{"compound": "tetragonal Rb-Au-In compound RbAu4In2", "space_group": "I4/mcm", "system": "neutral gold-on-indium antisite defect, 28-atom cell", "method": "r²SCAN", "average outward breathing displacement of the defect's nearest neighbours [Å]": -0.001, "largest displacement of a host atom [Å]": 0.070}
{"compound": "(100) orthorhombic tantalum iridium silicide TaIrSi2 surface", "space_group": "Pmn2_1", "system": "6.2 Å film", "method": "LDA", "remark": "doubtful: it includes the strain energy of another functional's geometry", "specific surface energy [J/m^2]": 1.7}
{"compound": "(11-20) rhombohedral gallium aluminum arsenide GaAlAs2 surface", "space_group": "R3m", "system": "4.0 Å film", "method": "HSE06", "electron affinity χ [eV]": 3.4}
{"compound": "Ga5AlSb2As4", "space_group": "P1", "method": "r²SCAN", "effective mass of electrons [m_0]": 0.05}